NbP3TaW (Amm2, #38) by DFT-PBE -> N(E) within ~0.4 eV of EF 0.337 states/eV per atom
CaMg14Nb (P-6m2, #187), Ca(i) (q = 0), 48-atom cell by DFT-PBEsol -> N(E) within ~0.4 eV of EF 0.592 states/eV per atom
Ga3Ta2 (P4/m, #83) by DFT (LDA) -> N(E) within ~0.4 eV of EF 0.468 states/eV per atom
tantalum monocarbide (Amm2, #38) by DFT-PBEsol -> N(E) within ~0.4 eV of EF 0.742 states/eV per atom
MgPd5P (P4/mmm), neutral Mg-on-P antisite, 28-atom cell by DFT-PBEsol -> N(E) within ~0.4 eV of EF 0.479 states/eV per atom
MoO9Re2 (Cmmm, #65) by DFT (LDA) -> N(E) within ~0.4 eV of EF 0.303 states/eV per atom
ZnAg3 (P63/mmc) by DFT-r2SCAN (remark: doubtful) -> N(E) within ~0.4 eV of EF 0.337 states/eV per atom
AgAuMg2Zn2 (P-6m2, #187) by rev-vdW-DF2 -> N(E) within ~0.4 eV of EF 0.262 states/eV per atom
InAlAs2 (P-3m1) by DFT-PBEsol (remark: doubtful) -> N(E) within ~0.4 eV of EF 0.391 states/eV per atom
N4NbTaZr2 (Pmm2, #25), Sc(Zr) (site 1 of 2), 12.5% Sc by DFT-r2SCAN -> N(E) within ~0.4 eV of EF 0.331 states/eV per atom
MnP-type palladium monogermanide, (010) surface, 5.3 Å film by DFT-PBEsol -> N(E) within ~0.4 eV of EF 0.439 states/eV per atom
Mo2Se12Ti3W (P-62m, #189) by r²SCAN+rVV10 -> N(E) within ~0.4 eV of EF 0.225 states/eV per atom, mixing energy relative to TiMoSe4 and TiWSe4 in the P-6m2 structure -1.146 meV atom⁻¹
CHf2Sn MAX phase (P63/mmc, #194), Y(Hf), 25% Y by DFT-PBEsol -> N(E) within ~0.4 eV of EF 0.333 states/eV per atom
HfSSe (P-6m2, #187), S(i) (q = 0), 24-atom cell by DFT-PBE -> N(E) within ~0.4 eV of EF 0.134 states/eV per atom
Al2CoMn2NiSi2 (P-4m2, #115) by DFT-r2SCAN -> N(E) within ~0.4 eV of EF 0.303 states/eV per atom
indium bismuthide (P63/mmc, #194), (11-20) surface, 4.3 Å film by DFT-PBE (remark: doubtful) -> N(E) within ~0.4 eV of EF 0.721 states/eV per atom